First-principles data

Sr2Ir3PtSn4 (space group P-4m2), 119Sn Mössbauer spectrum by r2SCAN meta-GGA → average isomer shift relative to CaSnO3 or SnO2 1.61 mm/s
RbCuZrS3 (space group Cmcm) by r2SCAN meta-GGA → dNN(Cu–S) 2.28 Å, dNN(Zr–S) 2.60 Å, dNN(Rb–S) 3.31 Å